Task: estimate the HSE06 (relaxed in HSE06) result for one F atom replacing one O atom in a-InGaZnO4 at a reduced density of 4.75 g/cm³ (O site originally coordinated by three In atoms at 2.11, 2.14 and 2.26 Å) (remark: a learned potential made the glass; not checked against measurements; one site in one model).
Answer: (1+/1-) defect level below the bottom of the conduction band -0.19 eV